Simulation summary

formula  symmetry  functional  remark  result
Sc3AuAl3Ge2  P-62m  r2SCAN  -  mean Bader charge (Sc) 1.49 e; mean Bader charge (Au) -3.58 e; mean Bader charge (Al) 1.34 e; mean Bader charge (Ge) -2.45 e
SrTe3  Pnma  r2SCAN+rVV10  -  mean Bader basin volume (Sr) 21.3 Å³; mean Bader basin volume (Te) 42.5 Å³
La3Zn2  I4/mmm  r2SCAN  metallic, and in good metals electrons carry most of the heat  electronic thermal conductivity by Wiedemann Franz at 300 K (PBEsol) 9.0 W/(m K); bulk over shear modulus 1.61; longitudinal sound speed 3.33 km/s; transverse sound speed 1.94 km/s; mean sound speed 2.15 km/s; Debye temperature 209 K; minimum lattice thermal conductivity 0.43 W/(m K)
MgHgI2  R-3m  r2SCAN+rVV10  -  electron density of states mass 0.97 m_e; effective density of conduction states at 300 K 2.4e+19 per cm³; distance to the next conduction band 0.67 eV; hole mass 1.4 m_e; hole density of states mass 3.8 m_e; effective density of valence states at 300 K 1.9e+20 per cm³